crystal  symmetry  case  expt.  functional  E_vac − E_VBM [eV]
orthorhombic AlSeI  Pnma  (010) surface  -  r²SCAN+rVV10  5.8
monoclinic NaKGe₂O₅  P2₁/c  (001) surface  -  DFT (r2SCAN)  4.8
GaN  P42/mnm  (100) surface  GaN (P63mc): ionisation energy = 7.5 eV (p-type; sum of electron affinity and band gap)  DFT (r2SCAN)  5.8
tetragonal Cd₃GeAs₂S₂  P-4m2  (114) surface  -  DFT (r2SCAN)  5.4
tetragonal CaCsAs  P4/nmm  (001) surface  -  r²SCAN+rVV10  2.1
monoclinic lead hexathiohypodiphosphate  P2₁/c  (110) surface  -  DFT (r2SCAN)  6.1
tetragonal ordered Ba₁.₅Sr₀.₅In₂O₅  P4₂/mmc  (102) surface  -  DFT (r2SCAN)  4.0
Ta(SeO3)F3  R-3  (0001) surface  -  r²SCAN+rVV10  9.5
MgCdS2  P41212  (100) surface  -  r²SCAN+rVV10  6.7
rhombohedral KNi₂TiO₇As  R-3  (0001) surface  -  r²SCAN+U+rVV10  4.7
tetragonal TiSi₂O₆  P4₃2₁2  (100) surface  -  DFT (r2SCAN)  7.3
tetragonal iron(II) oxide  I4/mmm  (11-1) surface  -  r²SCAN+U+rVV10  3.9
SbI  C2/m  (100) surface  -  r²SCAN+rVV10  5.5
monoclinic Ge₂S₃  P2₁/c  (100) surface  -  DFT (r2SCAN)  6.1
rhombohedral LuGeSe₃  R-3  (0001) surface  -  r²SCAN+rVV10  6.5
cubic TaAlSrBaO₆  F-43m  (110) surface  -  DFT (r2SCAN)  6.1